{"compound": "ordered MoS0.5SeTe0.5", "space_group": "R3m, no. 160", "system": "-2.4% isotropic strain within the (0001) plane", "method": "r2SCAN+D3(BJ)", "strain energy [meV per atom]": 17.25, "average of the two in-plane principal stresses (tension taken as positive) [GPa]": -5.737}